PBEsol gives a single Co adatom on Ga-substituted Ru(0001) (Ga in 1/4 of the top layer) (remark: the added element's arrangement is assumed) a dTS(ad–Ru), shortest, lowest-barrier hop of 2.21 Å, a height h at the TS of the most favorable hop, above the top atom of the clean surface of 1.47 Å, a net atomic charge from Bader analysis at the saddle of the easiest hop of 0.06 e and a magnitude of the adatom's Hirshfeld spin moment at the transition state of the lowest-barrier hop of 1.69 μB.